Task: estimate the r2SCAN meta-GGA result for a (10-12)-oriented Nb10Ge7 surface (No. 162).
Answer: electron work function 3.86 eV

Q: What does r2SCAN meta-GGA give for the (10-12) face of tantalum carbide (TaC) (No. 194)?
A: The electron work function is 4.33 eV.
As measured, TaC (Fm-3m) has a work function of 3.8 eV.

Q: What does GGA-PBEsol give for a (0001)-oriented Ta8Pt2C7 surface (No. 164)?
A: The electron work function is 4.59 eV.

Task: estimate the r2SCAN+rVV10 result for a (10-14)-oriented LaCu3 surface (No. 166).
Answer: electron work function 3.08 eV

Task: estimate the r2SCAN+rVV10 result for the (11-22) surface of Zr5Bi3 (P63/mcm).
Answer: electron work function 3.70 eV

Task: estimate the r2SCAN meta-GGA result for a (12-32)-oriented Lu2CuAl3 surface (No. 166).
Answer: electron work function 3.72 eV

Q: What does r2SCAN meta-GGA give for a (112)-oriented TaPt5Be surface (No. 123)?
A: The electron work function is 5.32 eV.

Task: estimate the r2SCAN meta-GGA result for a (001)-oriented Cu2NiIn surface (No. 63) (no spin).
Answer: electron work function 4.69 eV

Task: estimate the GGA-PBEsol result for a (010)-oriented Ti4CuAu3 surface (No. 25).
Answer: electron work function 4.51 eV

Q: What does r2SCAN meta-GGA give for a (211)-oriented Ca3Ir4Ge13 surface (No. 223)?
A: The electron work function is 4.10 eV.

Q: What does r2SCAN meta-GGA give for a (100)-oriented PrFeGe2 surface (No. 2)?
A: The electron work function is 4.00 eV.

Q: What does r2SCAN+rVV10 give for a (111)-oriented Hf6AgHg surface (No. 200)?
A: The electron work function is 3.65 eV.